Simulation summary

Calculations on Au2ZnGe (Fm-3m, cubic) with rev-vdW-DF2 yield a formation energy of 0.0 eV per atom.
Calculations on Sc3Hf2AlRh6 (Immm, orthorhombic) (under biaxial strain of -2.4% in the (010) plane) with r2SCAN meta-GGA yield a volume of 16 Å³ per atom.